DFT results

crystal & symmetry & case & functional & result \\
\hline
Ti3Ta4NbC4 & P3m1 & W substituting for Nb, 1 in 4 & MS-B86bl & near-Fermi-level density of states (DOS, window half-width ≈ 0.4 eV) 0.607 states/eV per atom \\
orthorhombic Pd$_3$Cu$_5$ & Cmmm, no. 65 & neutral Pd vacancy defect (next to 8 Cu and 4 Pd), 32-atom supercell, Cu-rich conditions & GGA-PBEsol & defect formation enthalpy ΔH$_f$ 1.28 eV \\